With r²SCAN+rVV10 + transition-state theory with a kT/h prefactor, we obtain for a silicon dangling bond back-bonded to one silicon and two germanium atoms near the interface of HfO2/SiO2 on Si0.75Ge0.25(001) biaxially strained to match silicon (0.6 Å into the Si0.75Ge0.25 from interface 4, the lower (001) face of Si0.75Ge0.25 against SiO2, total charge 0, reaction: Si• + HCl → Si-Cl + H) (remark: one path at one site in one model; a route with other bond changes is lower; the released atom ends up bonded, not free; not checked against measurements) a log10 of the zero-point-corrected forward rate per second (at 125 °C) of 9.7, a log10 of the zero-point-corrected forward rate per second (at 400 °C) of 11.2, a log10 of the zero-point-corrected reverse rate per second (at 125 °C) of 3.7 and a log10 of the zero-point-corrected reverse rate per second (at 400 °C) of 7.7.
With r²SCAN, we obtain for an O atom (bonded to 4 Zn; 3.73 Å from the defect) at interstitial H (charge -1; as a hydroxyl; nearest metals Zn at 2.3 Å, Zn at 2.4 Å, Zn at 2.4 Å, Zn at 2.5 Å and In at 2.8 Å) in amorphous indium zinc oxide with an atomic In:Zn ratio of 1:5 (remark: not checked against measurements; a learned potential made the glass; it may ionize in a larger cell; metals trap two of the electrons, and in HSE06 such forms are almost never as stable as charge +1; without the cell's charged background, about 0.2 eV higher per unit of positive charge; with the core hole its sign may differ) an initial-state O 1s binding-energy shift (relative to its element's mean in the defect-free film) of -0.20 eV and an initial-state O 1s binding-energy shift (relative to the same atom without the defect) of -0.04 eV.
Calculations on Ru(OH) on the (10-15) surface of ruthenium with rev-vdW-DF2 yield a net Bader charge on the adsorbate of -0.39 e, a work function change on adsorption (one adsorbate per 1.35 nm²) of -0.38 eV and a highest harmonic wavenumber of the adsorbate of 3638 cm-1.
Calculations on a surface Al atom (bonded to 3 O, and to N of the adsorbate; 0.3 Å above the adsorbate-free surface's top heavy atom; one of 2 alike) beside reacted Ta(NMe2)5 (split into C8H24N4Ta (on Al and O) and C2H6N (on Al)) on bare alpha-Al2O3 (0001) (adsorbate coverage of 0.73 per nm²) with r²SCAN ΔSCF on r²SCAN+rVV10 geometries (remark: its lab check passed, but had no case like this; other products may be lower) yield a core-level Al 2p3/2 binding-energy shift (relative to the substrate's own line) of -0.72 eV, an initial-state part of the Al 2p3/2 shift (relative to the substrate's own line) of -0.83 eV and a final-state (screening) part of the Al 2p3/2 shift (relative to the substrate's own line) of 0.11 eV.
With transition-state theory on rev-vdW-DF2//r²SCAN+rVV10, we obtain for the reaction aniline → NHPh* + H* (by N-H scission, opening one of the surface's Si-O bonds) on SiO2 (amorphous, 4.1 surface F per nm²) (lateral cell area 1.45 nm², under 10 Pa of gas) (remark: this method missed its lab check on sticking probabilities; one patch of a glass that a learned potential made; the slab has a lower form; with estimated vibrations) a log10 of the rate constant of the reaction from the adsorbed state in s⁻¹ (250 °C) of 0.2.
Calculations on an H atom (of a hydroxyl; nearest O at 1.013 and 1.51 Å; its O has Ga at 1.89 Å (which has 5 O), In at 2.09 Å (5 O)) at an O vacancy holding two H (charge +2; as one H on metal and a hydroxyl; the missing O was bonded to 2 In and 1 Zn; nearest metals In at 2.0 Å, In at 2.3 Å, Zn at 2.7 Å, Ga at 3.4 Å and Ga at 3.6 Å) in InGaZnO4 with an amorphous structure with LAK on r²SCAN geometries (remark: such values missed their lab check, which had only other elements; a learned potential made the glass; the structure isn't a minimum in HSE06) yield a quadrupole coupling C_Q of ²H of 0.156 MHz and a field-gradient asymmetry η of 0.07.
With rev-vdW-DF2//r²SCAN+rVV10, we obtain for the reaction H2O(g) → O(surface) + H2(g) on clean Cu(111) surface after uptake of 4.6 O atoms/nm² (0.66 nm² slab cell) (remark: r2SCAN+rVV10 missed its lab check) a mean reaction energy (from zero up to this coverage) of 0.76 eV.
With HSE06-D3//r²SCAN+rVV10, we obtain for EtSH adsorbed on bare Si(100), with buckled dimers (p(2×2)) (molecular adsorption, coverage 0.85 nm⁻²) (remark: the same calculation in r2SCAN+rVV10 missed its lab check; at best metastable, as a reacted form is lower in r2SCAN+rVV10) an adsorption energy (negative if bound) of -1.53 eV.
Calculations on Fe substituting for Ti with an associated O vacancy at the (100) 180° domain wall in the tetragonal phase of PbTiO3 (a and b lattice-matched to SrTiO3, defect complex of charge +1 at fractional coordinates (0.5, 0.5, 0.5) and (0, 0.5, 0.5) of the nonpolar parent phase, one per 65 Å² of wall, flat-wall motion imposed) with r²SCAN+rVV10 (remark: not checked against measurements) yield a barrier for the same area of wall without the defect of 0.317 eV.
Calculations on fluorine adatom on the bare monoclinic ZrO2 (-111) facet (0.75 adsorbates per nm²) with r²SCAN+rVV10 yield a net Bader charge on the adsorbate of -0.78 e, a vacuum level shift on adsorption of 0.13 eV and a magnitude of the adsorbate's Hirshfeld spin moment of 0.00 μB.
Calculations on the gas-phase dissociative ionization e⁻ + GeMe3(OSiMe3) → GeMe2(OSiMe3) + CH3⁺ + 2 e⁻ with B2GP-PLYP-D3(BJ)//ωB97X-D3(BJ) (remark: not checked against measurements) yield a thermochemical threshold energy at 0 K of 13.17 eV.
Calculations on an O atom (in CH3O3S, which has no bond to the surface; bonded to S; accepting an H bond from N; one of 3 alike) of reacted MeSO3H (split into CH3O3S (with no bond to the surface) and H (on N)) on β-Si3N4(0001) with 6.0 NH2 and 6.0 NH per nm² (coverage 0.67 per nm²) with r²SCAN ΔSCF on r²SCAN+rVV10 geometries (remark: not checked against measurements; other products may be lower) yield a core-level O 1s binding-energy shift (relative to O bonded to S in gaseous MeSO3H) of -3.09 eV, an initial-state part of the O 1s shift (relative to O bonded to S in gaseous MeSO3H) of -1.74 eV and a final-state (screening) part of the O 1s shift (relative to O bonded to S in gaseous MeSO3H) of -1.35 eV.
With r²SCAN+rVV10, we obtain for a free-standing Hf0.5Zr0.5O2 slab (parent phase: tetragonal P42/nmc, orientation: (110), cation layers: 2) (3.6 x 3.6 x 5.2 Å reference cell for hkl, interleaved Hf and Zr planes, top and bottom surfaces each with 2 H2O adsorbed per 26 Å² cell) (remark: not checked against measurements; sensitive to the arrangement of H; the k-mesh can miss a band edge) an electron affinity (from the bulk band edge, mean of both faces) of 1.10 eV.
Calculations on the reaction Ti(C2H5)Br3* + H* → TiBr3* + C2H6* on Al-terminated Al3Ti(110) with rev-vdW-DF2 (remark: this method puts whole depositions too far uphill; the program warned about an electronic state) yield a reaction energy (each species adsorbed separately) of -0.29 eV.
Calculations on brittle cleavage parallel to the (110) crystallographic plane of TaC (Fm-3m, #225) (both surfaces Ta–C terminated, initial interplanar distance 1.58 Å at the cleavage plane) with r²SCAN (remark: r2SCAN probably overstates the clean faces' magnetism) yield a traction (at a rigid opening of 1.05 Å) of 39.9 GPa, a traction (at a rigid opening of 1.4 Å) of 27.3 GPa, a traction (at a rigid opening of 1.9 Å) of 14.7 GPa, a traction (at a rigid opening of 2.6 Å) of 6.33 GPa and a traction (at a rigid opening of 3.6 Å) of 1.93 GPa.
With r²SCAN on HSE06 geometries, we obtain for an interstitial copper atom in m-HfO2 (charge +2, spin 1/2, about Ci symmetry, nucleus: O with 1 Cu at 1.91 Å and 3 Hf at 2.15 to 2.21 Å, 1.91 Å from the atom with the most spin, mean of 2 alike) a quadrupole coupling eQVzz/h of ¹⁷O of -3.50 MHz and a net spin on the atom (in its Voronoi cell) of 0.104 electrons.
With HSE06 (partly with r²SCAN force constants) + T-matrix and Boltzmann transport, we obtain for Sb on C's site in 4H-SiC (P63mc) (4H polytype, hexagonal (h) C site, neutral, 1 unpaired electron, 1e20 defects/cm³, 300 K, relaxation-time approximation) (remark: the same calculation in r2SCAN missed its lab check; leaves out scattering by the defect's spin or reorientation; from a small supercell, whose images affect the defect strongly) a phonon frequency (below which 50% of the heat is carried) of 2.6 THz and a phonon mean free path (below which 50% of the heat is carried) of 720 nm.
With optB88-vdW//rev-vdW-DF2, we obtain for SiHI3* dissociation to SiHI2* + I* on Si-terminated RhSi(011), a MnP-type structure indexed with b < a < c (remark: not checked against measurements) a reaction energy (each species adsorbed separately) of -1.62 eV.
With r²SCAN, we obtain for interstitial hydrogen close to the interface of m-HfO2(001) with amorphous SiO2 (distance to interface 1 = 6.3 Å, in a-SiO2, CN(O) = 1 at q = +1, CN(Si) = 1 at q = -1) (remark: one site in one model; shallow levels aren't counted; its depth differs with its charge) a stable charge with the Fermi level at the VBM of monoclinic HfO2 of 1 e and a stable charge with the Fermi level at the CBM of monoclinic HfO2 of -1 e.
Calculations on the gas-phase reaction AlH2(vinyl) → AlH3 + C2H2 with ωB97M-V//PBE0-D3(BJ) (remark: not checked against measurements; the saddle lies below the separated products) yield an activation enthalpy at 298 K (one step) of 182.5 kJ/mol, a Gibbs energy of activation at 298 K and 1 bar (one step) of 185 kJ/mol, a Gibbs energy of activation at 500 K and 1 bar (one step) of 186 kJ/mol and a Gibbs energy of activation at 700 K and 1 bar (one step) of 187 kJ/mol.
Calculations on Si–O bond cleavage in SiF3-OSi(OSiH3)3 (a cluster model of SiO2) by HF in aqueous solution (1 M etchant, 3 more waters treated explicitly, associative channel) with PBE0-D3(BJ)/SMD//B3LYP-D4 (remark: this method missed its lab check; in ωB97M-V/SMD it lies below a neighboring minimum, so is no barrier from that side) yield a Gibbs energy of the third transition state relative to the separated reactants (H transfer, 25 °C) of 9.5 kJ/mol.
Calculations on the gas-phase ligand exchange RuOF4 + Al(CH3)3 → RuO(CH3)F3 + Al(CH3)2F with transition-state theory with Eckart tunneling on ωB97M-V//ωB97X-D3(BJ) (ωB97X-V for some structures) (remark: not checked against measurements; overstated, as the saddle lies below the reactants) yield a log10 of the reaction probability per collision (100 °C, high-pressure limit) of -2.2, a log10 of the reaction probability per collision (200 °C, high-pressure limit) of -2.9, a log10 of the reaction probability per collision (300 °C, high-pressure limit) of -3.3 and a log10 of the reaction probability per collision (400 °C, high-pressure limit) of -3.5.
Calculations on VP4 (C2/c, #15) with r²SCAN+rVV10//rev-vdW-DF2 (remark: not checked against measurements) yield an energy of formation (from solid V and black phosphorus) of -0.4 eV/atom.
Calculations on gaseous CH3CHI with ωB97M-V//ωB97X-D3(BJ) (remark: not checked against measurements) yield an adiabatic electron affinity of 0.92 eV.